Crystal; Space group; Case; Method; Result
tetragonal beryllium palladium sulfide (Be2PdS3); P-4m2, #115; temperature: 300; DFT-r2SCAN; "Γ_4ph/Γ_total of heat-carrying phonons at 300 K (r2SCAN, BTE) 6 %; cutoff MFP giving half of the total lattice thermal conductivity at 300 K by the BTE with the r2SCAN meta-GGA 90.3 nm"
orthorhombic RhPS; Pca21, #29; temperature: 300; DFT-r2SCAN; "Γ_4ph/Γ_total of heat-carrying phonons at 300 K (r2SCAN, BTE) 2 %; cutoff MFP giving half of the total lattice thermal conductivity at 300 K by the BTE with the r2SCAN meta-GGA 188.6 nm"
α-PbO2-type ZnF2; -; temperature: 300; DFT-r2SCAN; "Γ_4ph/Γ_total of heat-carrying phonons at 300 K (r2SCAN, BTE) 8 %; cutoff MFP giving half of the total lattice thermal conductivity at 300 K by the BTE with the r2SCAN meta-GGA 15.6 nm"
LiNbO3-type TiZnO3; R3c, #161; temperature: 300; DFT-r2SCAN; "Γ_4ph/Γ_total of heat-carrying phonons at 300 K (r2SCAN, BTE) 11 %; cutoff MFP giving half of the total lattice thermal conductivity at 300 K by the BTE with the r2SCAN meta-GGA 33.2 nm"
monoclinic RaB2S4; C2/c, #15; temperature: 300; r²SCAN+rVV10; "Γ_4ph/Γ_total of heat-carrying phonons at 300 K (r2SCAN, BTE) 7 %; cutoff MFP giving half of the total lattice thermal conductivity at 300 K by the BTE with the r2SCAN meta-GGA 14.4 nm"
trigonal rubidium lanthanum protactinium oxide (RbLa2PaO6); P-3m1, #164; temperature: 300; DFT-r2SCAN; "Γ_4ph/Γ_total of heat-carrying phonons at 300 K (r2SCAN, BTE) 10 %; cutoff MFP giving half of the total lattice thermal conductivity at 300 K by the BTE with the r2SCAN meta-GGA 13.6 nm"
tetragonal WPbO4; -; temperature: 300; DFT-r2SCAN; "Γ_4ph/Γ_total of heat-carrying phonons at 300 K (r2SCAN, BTE) 16 %; cutoff MFP giving half of the total lattice thermal conductivity at 300 K by the BTE with the r2SCAN meta-GGA 4.8 nm"
hexagonal lithium technetium nitride (LiTcN2); P63/mmc, #194; temperature: 300; DFT-r2SCAN; "Γ_4ph/Γ_total of heat-carrying phonons at 300 K (r2SCAN, BTE) 9 %; cutoff MFP giving half of the total lattice thermal conductivity at 300 K by the BTE with the r2SCAN meta-GGA 65.1 nm"
SrZn2As2; P-3m1; temperature: 300, grain: 50; r²SCAN+rVV10; "Γ_4ph/Γ_total of heat-carrying phonons at 300 K (r2SCAN, BTE) 7 %; cutoff MFP giving half of the total lattice thermal conductivity at 300 K by the BTE with the r2SCAN meta-GGA 49.7 nm; r²SCAN+vdW ratio κ_ph(50 nm grains)/κ_ph(bulk) at 300 K 53 %"
orthorhombic copper zinc gallium sulfide (CuZn2GaS4); Pmn21, #31; temperature: 300; DFT-r2SCAN; "Γ_4ph/Γ_total of heat-carrying phonons at 300 K (r2SCAN, BTE) 15 %; cutoff MFP giving half of the total lattice thermal conductivity at 300 K by the BTE with the r2SCAN meta-GGA 330.7 nm"
HfSeS; P-3m1; temperature: 300; r²SCAN+D4; "Γ_4ph/Γ_total of heat-carrying phonons at 300 K (r2SCAN, BTE) 6 %; cutoff MFP giving half of the total lattice thermal conductivity at 300 K by the BTE with the r2SCAN meta-GGA 77.6 nm"
tetragonal LuLaO2Te; P4/nmm, #129; temperature: 300; r²SCAN+rVV10; "Γ_4ph/Γ_total of heat-carrying phonons at 300 K (r2SCAN, BTE) 10 %; cutoff MFP giving half of the total lattice thermal conductivity at 300 K by the BTE with the r2SCAN meta-GGA 7.7 nm"
orthorhombic rubidium potassium selenide (RbKSe3); Cmc21, #36; temperature: 300; DFT-r2SCAN; "Γ_4ph/Γ_total of heat-carrying phonons at 300 K (r2SCAN, BTE) 12 %; cutoff MFP giving half of the total lattice thermal conductivity at 300 K by the BTE with the r2SCAN meta-GGA 9.3 nm"
cubic potassium telluride (K2Te); Fm-3m, #225; -; r²SCAN+rVV10; "Γ_4ph/Γ_total of heat-carrying phonons at 300 K (r2SCAN, BTE) 13 %; r2SCAN Boltzmann-transport lattice thermal conductivity κ_l along the best-conducting direction at 300 K 2.88 W m-1 K-1"
trigonal HfPtSe2S2; P-3m1, #164; temperature: 300; r²SCAN+D4; "Γ_4ph/Γ_total of heat-carrying phonons at 300 K (r2SCAN, BTE) 6 %; cutoff MFP giving half of the total lattice thermal conductivity at 300 K by the BTE with the r2SCAN meta-GGA 127.0 nm"
tetragonal RaBrF; P4/nmm, #129; temperature: 300; DFT-r2SCAN; "Γ_4ph/Γ_total of heat-carrying phonons at 300 K (r2SCAN, BTE) 16 %; cutoff MFP giving half of the total lattice thermal conductivity at 300 K by the BTE with the r2SCAN meta-GGA 13.7 nm"